Simulation summary

r2SCAN+rVV10 run on NbBO₄(110) [I4₁/amd] deposited on Si(100) [Fd3̄m] finished: shortest interatomic distance across the interface = 1.70 Å, interface dipole Δ = 1.19 eV
r2SCAN with HSE06 band edges run on IrGe/Si(100) finished: n-type barrier height = 0.815 eV, p-type barrier height = 0.304 eV
r2SCAN+rVV10 with HSE06 band edges run on BaO(100) [Fm3̄m]/HgF₂(100) [Fm3̄m] heterojunction finished: valence band discontinuity ΔEv (positive if higher in BaO) = 1.74 eV, conduction band discontinuity ΔEc (positive if higher in BaO) = 2.49 eV
r2SCAN+rVV10 with HSE06 band edges run on monolayer WS2 on Zr(10-10) (remark: this method failed a lab check: a barrier's change between two contacts, against spectra) finished: n-type barrier height = 0.691 eV, p-type barrier height = 1.38 eV
r2SCAN+rVV10 with HSE06 band edges run on MoS₂(0001) [R3m] covered by MoC(101̄1) [P6̄m2] (remark: this method failed a lab check: a barrier's change between two metals on one substrate) finished: n-type barrier height = 0.505 eV, p-type barrier height = 0.905 eV
r2SCAN+rVV10 with HSE06 band edges run on I4/mcm Ta5Si3(101) on P63/mmc LiNbO2(0001) (remark: this method failed a lab check: a barrier's change between two metals on one substrate) finished: n-type barrier height = 1.80 eV, p-type barrier height = 0.554 eV
r2SCAN+rVV10 run on Mo₂C(010) [Pbcn] deposited on Pd₇Se₄(010) [P2₁2₁2] finished: work of separation (WoS) = 3.59 J/m², shortest interatomic distance across the interface = 2.08 Å, contact potential difference Φ(Mo₂C) − Φ(Pd₇Se₄) = -0.631 eV
r2SCAN+rVV10 with HSE06 band edges run on 1L-WS₂ contacted by Cu₃Au(111) (remark: this method failed a lab check: a barrier's change between two contacts, against spectra) finished: n-type barrier height = 0.645 eV, p-type barrier height = 1.42 eV
r2SCAN+rVV10 run on Sr₂Ta₂O₇(010) [Cmcm] deposited on AlInAs₂(001) [P4̄m2] [zincblende (100)], coincidence cell 2 finished: work of separation (WoS) = 0.707 J/m², shortest interatomic distance across the interface = 2.26 Å, interface dipole Δ = -0.415 eV
HSE06 + spin-orbit coupling run on GaP/Al0.75Ga0.25P on GaP(001) finished: conduction band discontinuity ΔEc (positive if higher in Al₀.₇₅Ga₀.₂₅P) = -0.453 eV, valence band discontinuity ΔEv (positive if higher in GaP) = 0.441 eV, calculated bandgap of GaP = 2.22 eV, calculated bandgap of Al₀.₇₅Ga₀.₂₅P = 2.21 eV
r2SCAN+rVV10 with HSE06 band edges run on Sm₂O₂S(0001) [P3̄m1]/HoN(100) [Fm3̄m] heterojunction (remark: 4f levels left out) finished: valence band discontinuity ΔEv (positive if higher in Sm₂O₂S) = -1.71 eV, conduction band discontinuity ΔEc (positive if higher in Sm₂O₂S) = 1.40 eV
r2SCAN run on amorphous HfO₂–Ba₃Ag interface (remark: a learned potential made the glass) finished: work function of the separated electrode = 2.32 eV
r2SCAN+rVV10 run on Rh(110) [Fm3̄m] deposited on DyNiSb(110) [F4̄3m] finished: shortest interatomic distance across the interface = 2.56 Å, interface dipole Δ = 1.09 eV
r2SCAN+rVV10 with HSE06 band edges run on 1L-ZrSe₃ contacted by W(110) (remark: the sheet didn't stay whole; this method failed a lab check: a barrier's change between two contacts, against spectra) finished: n-type barrier height = 0.109 eV, p-type barrier height = 1.11 eV
r2SCAN run on CN₂Y₆ (#12) finished: maximum magnetic moment on an individual atom = 0.14 μ_B, magnetisation μ0M = 0.00 T, abs((N_↑ − N_↓)/(N_↑ + N_↓)) at EF = 0.00 %
r2SCAN+rVV10 run on P63/mmc Zr(10-10) on Pbca HfO2(001) (remark: this method failed a lab check: work of separation) finished: work of separation (WoS) = 2.83 J/m²
HSE06 with r2SCAN's spin-orbit shift run on 1L-W₀.₇₅Mo₀.₂₅Te₂/1L-MoS₂ finished: calculated bandgap of MoS₂ = 2.07 eV, calculated bandgap of W0.75Mo0.25Te2 = 1.22 eV
r2SCAN+rVV10 with HSE06 band edges run on Fm-3m Au(110) on P21/c As2S3(010) (remark: this method failed a lab check: a barrier's change between two metals on one substrate) finished: n-type barrier height = 1.28 eV, p-type barrier height = 1.43 eV
r2SCAN+rVV10 with HSE06 band edges run on SrZnF₄(001) [I4₁/a]/Cu₂ZnSnS₄(100) [I4̄] heterojunction finished: valence band discontinuity ΔEv (positive if higher in SrZnF₄) = -4.22 eV, conduction band discontinuity ΔEc (positive if higher in SrZnF₄) = 2.11 eV
r2SCAN+rVV10 run on Pmmn Cu3Ge(001) on R-3c Fe2O3(0001) (remark: this method failed a lab check: work of separation) finished: work of separation (WoS) = 1.58 J/m²
r2SCAN+rVV10 run on P63/mmc Pt2Si3(0001) on Fm-3m Cu(111), fit 2 finished: work of separation (WoS) = 2.92 J/m², shortest interatomic distance across the interface = 2.24 Å, contact potential difference Φ(Pt₂Si₃) − Φ(Cu) = -0.975 eV
r2SCAN+rVV10 run on Ti₅Al₂C₃(0001) [R3̄m] deposited on Cu(100) [Fm3̄m], coincidence cell 3 finished: work of separation (WoS) = 4.28 J/m², shortest interatomic distance across the interface = 2.55 Å, contact potential difference Φ(Ti₅Al₂C₃) − Φ(Cu) = 0.284 eV
r2SCAN+rVV10 run on Mo₂N(101) [I4₁/amd] deposited on ZrO₂(210) [Pca2₁] finished: shortest interatomic distance across the interface = 2.11 Å, interface dipole Δ = 0.394 eV
r2SCAN+rVV10 run on MnPd(001) [P4/mmm] deposited on PbTiO₃(100) [Pm3̄m] (remark: this method failed a lab check: work of separation) finished: work of separation (WoS) = 2.22 J/m²